Simulation summary

[r2SCAN+U] CoPO4 in #20: electron effective mass m* = 12.00 mₑ
[r2SCAN] LiEuAs2O7 in #1: ΔEf = -1.97 eV per atom